Calculations on anatase TiO2 with 1 La for Ti and 1 Sb for Ti in 8 formula units (lowest arrangement found, stress-free, space group P1, the ideal anatase cell's axes a ≤ b) with r²SCAN+rVV10 (remark: this method missed its lab check; the cell is polar, so this may be a frozen ferroelectric's response) yield a soft-mode frequency along a of 253 cm-1, a soft-mode frequency along b of 37 cm-1, a soft-mode frequency along c of 242 cm-1, a soft-mode share of the ionic permittivity along a of 0.13, a soft-mode share of the ionic permittivity along b of 0.39 and a soft-mode share of the ionic permittivity along c of 0.10. Calculations on Al-substituted rutile TiO2 (16-f.u. supercell, 2 Al_Ti, 1 oxygen vacancy) (lowest arrangement found, (100) film at -2% biaxial strain, space group Cm, the ideal rutile cell's axes) with GGA-PBEsol (remark: the same calculation in r2SCAN+rVV10 missed its lab check; the rutile cell can't hold a distortion that may lower it; the cell is polar, so this may be a frozen ferroelectric's response; r2SCAN+rVV10 missed a lab check of how strain shifts anatase's soft mode; undoped rutile TiO2 comes out much too soft) yield a soft-mode frequency along a of 73 cm-1, a soft-mode frequency along b of 73 cm-1, a soft-mode frequency along c of 66 cm-1, a soft-mode share of the ionic permittivity along a of 0.56, a soft-mode share of the ionic permittivity along b of 0.47 and a soft-mode share of the ionic permittivity along c of 0.69.